Simulation summary

| crystal | symmetry | functional | remark | energy of mixing from Ti2CoPd and Ti2NiPd in the P4/mmm structure [meV/atom] |
|---|---|---|---|---|
| Ti₆Co₂NiPd₃ intermetallic | #65 | EAM (force field) | doubtful: the cell and its end members may not have kept one structure | 0.441 |